Q: What does DFT-r2SCAN give for the (310) surface of PdBi3 (Im-3)?
A: The surface energy is 0.54 J/m².

Task: estimate the r2SCAN+rVV10 result for GeBr2F2 (C2/c).
Answer: bulk modulus 9 GPa

Q: What does the study of doping limits (r2SCAN, against HSE06's band edges) give for ordered InSb0.5As0.5 (I-42d)?
A: The EC − EF at the n-type doping limit is -1.12 eV.

Task: estimate the DFT-HSE06 result for NaBrO2 (P21/c).
Answer: calculated E_gap 3.67 eV

Task: estimate the DFT-r2SCAN result for a neutral Zn vacancy in AgZn3InS5 (P1).
Answer: change in net spin moment caused by a single vacancy 0.00 μB

Task: estimate the r2SCAN+rVV10 result for a (001)-oriented surface of Bi2MgO4 (C2/m).
Answer: depth of the conduction band minimum below the vacuum level in semilocal DFT 3.06 eV and IE (semilocal DFT) 5.54 eV

Task: estimate the DFT-r2SCAN result for La4Au4O11(OH) (P1).
Answer: maximum local magnetic moment 0.39 μB, magnetic polarization J 0.00 T and energy of the lowest non-ferromagnetic order relative to the ferromagnetic state -1.5 meV per magnetic atom

Task: estimate the DFT-r2SCAN result for a (20-1)-oriented surface of GaHf6N3 (P21/m).
Answer: surface energy 1.60 J/m²